DFT results

Task: estimate the r2SCAN meta-GGA result for Hf$_4$O$_{10}$C [No. 4].
Answer: weighted surface energy of the Wulff shape 0.51 J/m^2, relative area of the most exposed facet family in the Wulff construction 72 % and equilibrium crystal shape (ECS) flatness 4.74

Q: What does the study of a defect (r2SCAN, along one configuration coordinate) give for a N$_{\mathrm{O}}$ center in delta-SrSiO$_3$?
A: The FWHM of the defect emission band at room temperature is 0.81 eV and the Huang-Rhys factor of the defect is 16.2.

Q: What does r2SCAN, with faces that a learned potential relaxed and DFT didn't give for Hf$_7$In$_2$N$_8$ [No. 164]?
A: The nanoparticle formation energy ΔE$_f$ at a size of 5 nm, using slab models relaxed only with a machine-learned interatomic potential is -1.468 eV atom⁻¹.

Q: What does r2SCAN meta-GGA give for SrCaO2 [I-42d]?
A: The ΔH$_f$ is -2.87 eV atom⁻¹.

Task: estimate the r2SCAN meta-GGA result for K2Na12Li [P42/mnm].
Answer: magnetic moment per atom 0.00 μB per atom

Q: What does DFT (PBEsol) give for AlIr$_3$Si$_3$ [No. 76]?
A: The magnetic moment per atom is 0.00 μB per atom.

Q: What does band alignment in G0W0 (on r2SCAN's bands) give for the NbS$_2$Cl$_2$(001) surface [No. 12]?
A: The IP (G0W0) is 6.58 eV and the G0W0 electron affinity of the most stable surface is 3.85 eV.

Task: estimate the DD-r2SCANH with spin-orbit coupling result for ordered K$_{0.5}$Na$_{0.5}$BTeO$_5$ [No. 33].
Answer: smallest vertical gap relative to the band gap E$_g$, both from DD-r2SCANH 0.00 eV

Task: estimate the r2SCAN+rVV10 result for the 1T-MoS$_2$(10-13) surface [No. 164] (remark: perhaps lowered by a distortion).
Answer: surface formation energy 0.29 J/m^2

Task: estimate the r2SCAN meta-GGA result for La$_9$O$_{20}$ [No. 8].
Answer: rigidity modulus 39 GPa and elastic modulus (E) 103 GPa

Q: What does r2SCAN meta-GGA give for HfMgLi$_6$O$_6$ [No. 146]?
A: The magnetic moment per atom is 0.00 μB per atom.

Task: estimate the r2SCAN meta-GGA result for Tc$_2$MoSi [No. 86].
Answer: atomic volume 14.2 Å^3/atom

Q: What does r2SCAN+U give for SnNiZnO$_4$ [No. 74]?
A: The calculated direct gap E$_g$^dir is 1.56 eV and the bandgap calculated with spin–orbit coupling (SOC) is 1.56 eV.

Task: estimate the r2SCAN+rVV10 result for the (100) surface of RbCd2AlTe4 [I-42m].
Answer: IP 5.48 eV

Q: What does rev-vdW-DF2 give for GaPdF$_7$ [No. 2]?
A: The ΔH$_f$ is -1.83 eV atom⁻¹.

Task: estimate the r2SCAN meta-GGA result for zinc-blende MgSe [F-43m].
Answer: atomic volume 26.2 Å^3/atom

Task: estimate the r2SCAN+rVV10 result for K$_6$Na$_6$C$_{28}$H$_9$ [No. 143].
Answer: sliding barrier ΔE$_{slide}$ 0.12 meV Å⁻² and interlayer sliding barrier (at the harder gap if there are two) 0.12 meV Å⁻²

Q: What does r2SCAN meta-GGA give for the CuAgSrSiTe$_4$(001) surface [No. 82]?
A: The surface formation energy is 0.27 J/m^2.

Task: estimate the r2SCAN meta-GGA result for the Al$_5$BeMgAg$_5$Te$_{12}$(-111) surface [No. 1].
Answer: surface formation energy 0.34 J/m^2

Task: estimate the r2SCAN meta-GGA result for the Pd$_2$YSi(201) surface [No. 62].
Answer: vacuum work function 3.88 eV

Q: What does r2SCAN meta-GGA give for Ta$_5$TiC$_4$ [No. 12]?
A: The calculated density is 13.15 g/cm³, the energy above the convex hull of competing phases is 77 meV per atom, the cohesive energy per atom is 8.20 eV atom⁻¹ and the electronic density of states at the Fermi level N(E$_F$) is 0.30 per eV per atom.

Q: What does r2SCAN meta-GGA give for the (011) surface of BaPd7ClF15 [Pm] (remark: perhaps lowered by a distortion)?
A: The surface formation energy is 0.49 J/m^2.

Task: estimate the r2SCAN meta-GGA result for Ru$_2$Y$_2$O$_7$ [No. 227].
Answer: compression modulus 208 GPa

Task: estimate the r2SCAN+rVV10 result for Cs12Ag5BiCuTa5Te24 [F222].
Answer: magnetic moment per atom 0.00 μB per atom